First-principles data

compound; space group; functional; computed band gap [eV]
CdZn₂O₃; Cc; HSE; 1.73